Computed values

pristine bixbyite In<sub>2</sub>O<sub>3</sub>(111) surface, ligand transfer O* + NbF5 → O-NbF4* + F*, which hands F to a top In atom (originally bonded to 5 O), 1.78 nm² supercell
functional: r²SCAN+rVV10
length of the new F-In bond in the product: 2.16 Å
length of the new Nb-O bond in the product: 1.70 Å